Computed values

cubic YAu3 (No. 223), 197Au Mössbauer spectrum / r2SCAN / QS(Au): -2.61 mm/s / Au-site V_zz: -24.6 ×10²¹ V/m² / asymmetry parameter of the electric field gradient at Au: 0.00